| formula | space group | case | method | remark | result | experiment |
|---|---|---|---|---|---|---|
| monoclinic ZrTi3Si2Ge2 | Pm, monoclinic | -1.5% biaxial strain in the (001) plane | revPBE | - | density of states within about 0.2 eV of the Fermi energy 0.391 states/eV per atom | - |
| cubic Ru | Fm-3m, cubic | - | r2SCAN | - | density of states within about 0.2 eV of the Fermi energy 1.039 states/eV per atom; ⟨vF⟩ 7.090 10⁵ m/s; modulus of rigidity (Hill average) 193.4 GPa; Young's modulus E in the Hill approximation 485.9 GPa; elastic modulus C11 501.4 GPa; elastic modulus C12 247.4 GPa | Ru (P63/mmc): Young's modulus = 410 GPa (polycrystal, as cast); Ru (hcp, P63/mmc): shear modulus = 173 GPa (298 K, annealed) |
| high-temperature LaIr2Si2 | - | +2% uniaxial strain along [001], other dimensions held | PBEsol | doubtful | density of states within about 0.2 eV of the Fermi energy 0.620 states/eV per atom | - |
| cubic Al2Mo | Fm-3m, cubic | - | rSCAN | - | density of states within about 0.2 eV of the Fermi energy 0.516 states/eV per atom; ⟨vF⟩ 5.845 10⁵ m/s; spin polarization ratio near the Fermi energy -25.26 % | - |
| LaYAu2Bi4 | P4mm | - | SCAN | - | density of states within about 0.2 eV of the Fermi energy 0.398 states/eV per atom | - |
| monoclinic RuCu | C2/m, monoclinic | - | revTPSS | - | density of states within about 0.2 eV of the Fermi energy 0.840 states/eV per atom; ⟨vF⟩ 3.264 10⁵ m/s | - |
| monoclinic Pt3PdGe2Si2 | Pm, monoclinic | +1.5% biaxial strain in the (010) plane | r²SCAN+rVV10 | - | density of states within about 0.2 eV of the Fermi energy 0.258 states/eV per atom | - |
| L12 MgAg3 | - | +0.5% biaxial strain in the (001) plane | optB88-vdW | - | density of states within about 0.2 eV of the Fermi energy 0.282 states/eV per atom; ⟨vF⟩ 13.15 10⁵ m/s; strain-induced change in total energy 0.319 meV atom⁻¹; mean in-plane stress σ∥ (positive = tensile) 0.527 GPa | - |
| tetragonal YVO2Se2 | P-4m2, tetragonal | - | PBE | - | density of states within about 0.2 eV of the Fermi energy 0.972 states/eV per atom | - |
| Cd2SeTe | R-3m | - | PBE | - | density of states within about 0.2 eV of the Fermi energy 0.323 states/eV per atom; ⟨vF⟩ 4.380 10⁵ m/s | - |
| trigonal CoAuZn3 | P3m1, trigonal | - | r2SCAN | - | density of states within about 0.2 eV of the Fermi energy 0.580 states/eV per atom | - |
| orthorhombic ScSbSe3 | Immm, orthorhombic | - | PBE | - | density of states within about 0.2 eV of the Fermi energy 0.514 states/eV per atom | - |
| rhombohedral TaNbCN | R3m, rhombohedral | - | PBEsol | - | density of states within about 0.2 eV of the Fermi energy 0.297 states/eV per atom; ⟨vF⟩ 7.866 10⁵ m/s | - |
| rhombohedral Li2Br3 | R-3c, rhombohedral | on the lattice of Li2I3 | PBEsol | - | density of states within about 0.2 eV of the Fermi energy 1.391 states/eV per atom | - |
| Hf2Br3Cl3 | Cm | +2% biaxial strain in the (001) plane | optB88-vdW | - | density of states within about 0.2 eV of the Fermi energy 0.704 states/eV per atom | - |
| tetragonal RuNiAl2 | P4/mmm, tetragonal | -1% biaxial strain in the (001) plane | PBE | - | density of states within about 0.2 eV of the Fermi energy 0.346 states/eV per atom; ⟨vF⟩ 5.358 10⁵ m/s | - |